Task: estimate the rev-vdW-DF2 result for SrLi2GeS2Se2 (C2, No. 5) (under biaxial strain of +2% in the (001) plane).
Answer: energy relative to the unstrained cell 4.528 meV/atom and mean in-plane stress, positive in tension 1.553 GPa

Task: estimate the DFT (PBEsol) result for In2Ga2S5Se (C2, No. 5) (uniaxial strain ∥ [100]: -1.5%).
Answer: energy relative to the unstrained cell 1.119 meV/atom and uniaxial stress, positive in tension -1.196 GPa

Task: estimate the PET-MAD-S 1.6 (machine-learned potential) result for MoN2 (P-6m2, No. 187) (under biaxial strain of -2% in the (0001) plane).
Answer: energy relative to the unstrained cell 19.11 meV/atom and mean in-plane stress, positive in tension -17.49 GPa

Task: estimate the DFT (r2SCAN) result for MgHg4STe4 (Imm2, No. 44) (uniaxially strained by -3% along [001], zero transverse strain).
Answer: energy relative to the unstrained cell 4.601 meV/atom and uniaxial stress, positive in tension -1.509 GPa